First-principles data

At the PBEsol ΔSCF on r2SCAN+rVV10 geometries level, a surface O atom (bonded to 2 Si, and to Hf of the adsorbate; 0.6 Å below the adsorbate-free surface's top heavy atom) beside intact adsorbed HfCp(NMe2)3 on dehydrated a-SiO₂ surface carrying free OH groups (1.4 per nm²) alongside strained, exposed Si atoms (surface coverage 0.69 nm⁻²) (remark: its lab check passed, but had no case like this; one small patch, and a learned potential made the glass; the surface is metastable, as it has a lower form; partly dissociated, with a bond stretched by over 18%) shows a BE(O 1s) relative to E_vac of the surface prior to adsorption (single-line experimental calibration) of 537.11 eV and an O 1s chemical shift referenced to the substrate's own O 1s line of -1.07 eV.